Nb4Mo(110) slab (I4/m, tetragonal), 10.3 Å thick film by DFT-PBEsol -> work function 3.8 eV
Ti2NbPd(110) slab (P4/mmm, tetragonal), 11.2 Å thick film by r²SCAN+SOC -> work function 4.2 eV
BaNi2Ga2(100) slab (I4/mmm, tetragonal), 4.2 Å thick film by DFT-PBEsol -> work function 2.8 eV
TiNiAg(110) slab (I4mm, tetragonal), 6.7 Å thick film by DFT-HSE06 -> work function 4.4 eV
BaAu6Ge (R-3m), (10-10) surface, 9.8 Å film by DFT-r2SCAN -> work function 3.7 eV
Sc4RhCu2Ga(10-10) slab (R-3m, rhombohedral), 5.3 Å thick film by DFT-HSE06 -> work function 3.3 eV
VW5Mo6(001) slab (Immm, orthorhombic), 19.9 Å thick film by BLYP -> work function 3.8 eV
Sr3IrN3 (P63/m), (0001) surface, 7.9 Å film by SG4 -> work function 2.7 eV
Cu5Sn (Cmmm), (100) surface, 5.7 Å film by DFT-PBEsol -> work function 4.7 eV
TeSe2, P substituting for Se in a sheet, 1 in 24 by SCAN+rVV10 -> work function 5.8 eV
InVCGe (R3m, rhombohedral), two-dimensional crystal, 4-layer stack by rev-vdW-DF2 (remark: doubtful) -> work function 4.1 eV
Ta5Ru6Pt (Immm), (001) surface, 6.3 Å film by DFT-PBEsol -> work function 4.9 eV
Ti5Pd(100) slab (Cmmm, orthorhombic), 8.7 Å thick film by SG4 -> work function 4.1 eV
ScPdIn2 (Cmcm), (001) surface, 3.6 Å film by r²SCAN+D3(BJ)-ATM -> work function 3.9 eV
Pd2AuBi(110) slab (Fm-3m, cubic), 9.3 Å thick film by DFT-PBEsol -> work function 4.7 eV
ZrVTe4, two-dimensional crystal by DFT-PBEsol -> work function 4.8 eV
LaCuIrGe2(100) slab (I-4m2, tetragonal), 6.3 Å thick film by r²SCAN+SOC -> work function 3.6 eV
ScAg2Zn (P4mm), (110) surface, 4.7 Å film by r²SCAN+D3(BJ) -> work function 3.9 eV
Mg2Pd4AuBi(11-20) slab (R-3m, rhombohedral), 9.1 Å thick film by HSE12s -> work function 4.3 eV
HfPt7(100) slab (I4/mmm, tetragonal), 5.9 Å thick film by DFT-r2SCAN -> work function 5.2 eV
TiWO3(100) slab (C2/m, monoclinic), 15.6 Å thick film by DFT-r2SCAN -> work function 4.1 eV
HfSeTe (P21/m), sheet, 2 layers by rev-vdW-DF2 -> work function 5.0 eV
Ta5Mn4Rh(101) slab (P4/mmm, tetragonal), 11.8 Å thick film by DFT-HSE06 -> work function 4.0 eV
Hf4C3N(110) slab (P4/mmm, tetragonal), 6.9 Å thick film by SOGGA (remark: doubtful) -> work function 3.3 eV